DFT results

ZnGa2ZrN4 in I-4 / PBEsol / elastic constant C33 200.5 GPa / elastic constant C44 88.81 GPa / Poisson's ratio (Voigt–Reuss–Hill average) 0.336 / speed of sound (longitudinal, polycrystalline) 6.531 km s⁻¹ / transverse acoustic velocity v_T in polycrystalline form 3.248 km s⁻¹ / Θ_D (elastic) 469.0 K
Al2Zn3Y in No. 191 / LDA / mean atomic volume 16.5 Å³ per atom
RhMo2 in No. 227 / PBEsol / theoretical band gap 0.00 eV
BiAgCa in No. 216 / PBEsol / bulk modulus 51 GPa
Hf2TiB6 in No. 191 / LDA / formation enthalpy -1.09 eV per atom
CdPt3 in No. 187 / HSE06 (remark: doubtful: it includes the strain energy of another functional's geometry) / formation enthalpy -0.12 eV per atom
PbSrF6 in No. 149, lattice parameters set to SrSnF6 values / r2SCAN / ε(0) 8.2
BaMgAl2Ga in F222 / HSE06 / DOS within ~0.4 eV of E_F 0.297 states/eV per atom / E_mix (ref. BaMgGa3 and BaMgAl3, both I-4m2) 27.34 meV/atom